Calculated properties

At the r2SCAN meta-GGA level, Ge2SbTe2Se [Pm] (remark: doubtful: it includes the strain energy of another functional's geometry) shows a ΔH_mix relative to Ge2SbSe3 (P21/m) and Ge2SbTe3 (P21/m) of 6.080 meV atom⁻¹.